DFT results

crystal, symmetry, system, method, remark, "sensitivity of the defect formation energy to biaxial tensile strain in the (001) plane, charge state -1, electron chemical potential at the VBM [meV/%]", "strain derivative of the defect formation energy under uniaxial tension along [100], charge state -1, Fermi level at the VBM [meV/%]"
α-aluminium oxide, "R-3c, No. 167", "Hf_Al-Ge_Al associate, lowest formation energy configuration for each q", r²SCAN, the supercell may bias an open shell's anisotropy; not checked against measurements, -862, -304